Computed values

r2SCAN+rVV10//rev-vdW-DF2 predicts that the H-transfer step from adsorbed CH$_{3}$N(C)CH$_{2}$CNCH$_{3}$ to the Ni(111) surface, CH$_{3}$N(C)CH$_{2}$CNCH$_{3}$* → CH$_{3}$N(C)CH$_{2}$CNCH$_{2}$* + H* (remark: the same calculation in rev-vdW-DF2 missed its lab check) has an activation energy (E$_{a}$) relative to the adsorbed reactant state of 1.21 eV.
r2SCAN+rVV10//rev-vdW-DF2 predicts that the surface reaction AlClI$_{2}$_ads → AlClI_ads + I_ads on CoAl(110), Al/Co termination (remark: the same calculation in rev-vdW-DF2 missed its lab check; an adsorbate has partly split; the slab's lower magnetic state isn't used) has an activation energy (E$_{a}$) relative to the adsorbed reactant state of 0.21 eV.
RPBE//rev-vdW-DF2 predicts that scission of chemisorbed CH$_{3}$C(O)CCCH$_{2}$ into adsorbed CH$_{3}$CCCCH$_{2}$ and adsorbed O on CsCl-type RuSi(110) with Ru/Si termination has an activation energy (E$_{a}$) relative to the adsorbed reactant state of 1.21 eV.
r2SCAN+rVV10//rev-vdW-DF2 predicts that CCC* dissociation into C2* and C* on the Al/Sc-terminated Al$_{3}$Sc(111) surface (remark: the same calculation in rev-vdW-DF2 missed its lab check) has an activation energy (E$_{a}$) relative to the adsorbed reactant state of 0.95 eV.
r2SCAN+rVV10//rev-vdW-DF2 predicts that splitting of CHNH$_{2}$* into co-products NH$_{2}$* and CH* on the (0001) face of ruthenium (remark: the same calculation in rev-vdW-DF2 missed its lab check) has an activation energy (E$_{a}$) relative to the adsorbed reactant state of 0.88 eV.
optB88-vdW//rev-vdW-DF2 predicts that *SiH$_{2}$F → *SiH$_{2}$ + *F on t-MoSi$_{2}$(112) (tetragonal phase, Si-terminated) (remark: the same calculation in rev-vdW-DF2 missed its lab check) has an activation energy (E$_{a}$) relative to the adsorbed reactant state of 0.74 eV.
RPBE//rev-vdW-DF2 gives the surface reaction SiClF* → SiF* + Cl* on the Si-terminated IrSi(011) surface (axes b < a < c) an activation energy (E$_{a}$) relative to the adsorbed reactant state of 0.41 eV.
optB88-vdW//rev-vdW-DF2 gives the reaction CH3CH2CH2CH3* → CH3CH2CH2CH2* + H* on Si-terminated NbSi2(10-12) (remark: the same calculation in rev-vdW-DF2 missed its lab check; the surface itself rearranges) an activation energy (E$_{a}$) relative to the adsorbed reactant state of 1.29 eV and a saddle-point energy with respect to the gaseous reactant of 0.79 eV.
optB88-vdW//rev-vdW-DF2 predicts that the reaction HCOOH* → HCOO* + H* on Ir(211) (remark: the same calculation in rev-vdW-DF2 missed its lab check) has an activation energy (E$_{a}$) relative to the adsorbed reactant state of 0.24 eV and a saddle-point energy with respect to the gaseous reactant of -0.89 eV.
r2SCAN+rVV10//rev-vdW-DF2 predicts that the reaction (Cp)* → cyclo[CCHCHCHCH]* + H* on Mo(110) (remark: the same calculation in rev-vdW-DF2 missed its lab check) has an activation energy (E$_{a}$) relative to the adsorbed reactant state of 0.75 eV.
r2SCAN+rVV10//rev-vdW-DF2 gives the surface reaction SiCl$_{2}$SiCl$_{3}$(a) → SiCl$_{3}$(a) + SiCl$_{2}$(a) on ZrSi$_{2}$(021) terminated by Si (cell with c < a < b) (remark: the same calculation in rev-vdW-DF2 missed its lab check) an activation energy (E$_{a}$) relative to the adsorbed reactant state of 0.96 eV.
RPBE//rev-vdW-DF2 gives the dissociation step *Ti(CH$_{3}$)(NH$_{2}$)Cl$_{3}$ → *Ti(CH$_{3}$)Cl$_{3}$ + *NH$_{2}$ on the (100) facet of TiN terminated by both N and Ti an activation energy (E$_{a}$) relative to the adsorbed reactant state of 1.18 eV.
r2SCAN+rVV10//rev-vdW-DF2 predicts that the reaction Rh(acac)(cod)* → Rh(acac)* + cod* on Rh(111) (acac: acetylacetonate, cod: 1,5-cyclooctadiene) (remark: the same calculation in rev-vdW-DF2 missed its lab check; the path may rise further; only an estimate, as no saddle converged; the slab's lower magnetic state isn't used) has an activation energy (E$_{a}$) relative to the adsorbed reactant state of 1.52 eV and a saddle-point energy with respect to the gaseous reactant of -1.86 eV.
RPBE//rev-vdW-DF2 gives Si$_{2}$Cl$_{6}$* decomposition to SiCl$_{2}$SiCl$_{3}$* + Cl* over Ni/Si-terminated NiSi(111) with 2.6 atoms/nm² of predeposited silicon (lateral cell area: 1.16 nm²) (remark: the reactant is unbound in this method, so this means little) an activation energy (E$_{a}$) relative to the adsorbed reactant state of 0.78 eV.
r2SCAN+rVV10//rev-vdW-DF2 predicts that *CH$_{3}$C(CH$_{3}$)NCCH$_{3}$ → *CH$_{3}$C(CH$_{2}$)NCCH$_{3}$ + *H on CoSi$_{2}$(111) (Si-terminated) (remark: the same calculation in rev-vdW-DF2 missed its lab check) has an activation energy (E$_{a}$) relative to the adsorbed reactant state of 0.92 eV.
optB88-vdW//rev-vdW-DF2 predicts that the dissociation step *CoH(PF$_{3}$)$_{3}$ → *CoH(PF$_{3}$)$_{2}$ + *PF$_{3}$ on the (100) facet of CoSi terminated by both Co and Si (remark: the same calculation in rev-vdW-DF2 missed its lab check) has an activation energy (E$_{a}$) relative to the adsorbed reactant state of 0.36 eV.